First-principles data

## WMoIrPt (Pmmm)
optPBE-vdW results
calculated band gap: 0.0 eV

## tetragonal Cs2MoF5 (P4/mmm, No. 123)
TPSS results
remark: not the ground state; doubtful: it includes the strain energy of another functional's geometry
energy of formation: -2.6 eV/atom

## tetragonal Ti2Ge (P4/nmm, No. 129)
vdW-DF2 results
density of states within about 0.2 eV of the Fermi level: 1.013 states/eV per atom

## rhombohedral CdB2TiO6 (R-3, No. 148)
SevenNet-0 (machine-learned potential) results
remark: without LO-TO splitting
top optical phonon: 1153 cm-1

## tetragonal InGa2P2As (I-4m2, No. 119)
DFT-PBEsol results
remark: doubtful
mean electronic relative permittivity: 12.64
long-wavelength refractive index (mean over directions): 3.555

## tetragonal NbMoRu (P4/nmm, No. 129)
DFT-HSE06 results
density of states within about 0.2 eV of the Fermi level: 0.443 states/eV per atom

## tetragonal ZrIr2In (P4/mmm, No. 123)
vdW-DF2 results
density of states within about 0.2 eV of the Fermi level: 0.405 states/eV per atom

## rhombohedral BaAu2Ga (R-3m, No. 166)
DFT-PBEsol results
calculated band gap: 0.0 eV

## orthorhombic InTlAl3Sb5 (Imm2, No. 44)
DFT-HSE06 results
calculated smallest direct gap: 0.860 eV

## orthorhombic Ca2ZnO3 (Immm, No. 71), using the Sr2ZnO3 cell parameters
DFT-r2SCAN results
lowest optical phonon at the zone centre (negative if imaginary): -169.0 cm⁻¹

## Na2InGaH4 (Amm2), +2.4% uniaxial strain along [001]
DFT-PBEsol results
volume: 16 Å³/atom

## orthorhombic Rb2CdFCl3 (Immm, No. 71)
DFT-PBEsol results
elastic Debye temperature: 187.9 K

## rhombohedral MgSc2O (R3m, No. 160)
DFT-HSE06 results
remark: without LO-TO splitting
top optical phonon: 428 cm-1

## tetragonal Ti2VSi2 (P4/mbm, No. 127)
MACE-MPA-0 (machine-learned potential) results
remark: without LO-TO splitting
top optical phonon: 420 cm-1

## pyrite FeS2 (Pa-3, No. 205), at 15 GPa
DFT-HSE06 results
calculated smallest direct gap: 2.076 eV

## tetragonal ScAl4P5 (I-4, No. 82)
DFT (LDA) results
remark: doubtful
mean electron mass: 0.60 m_e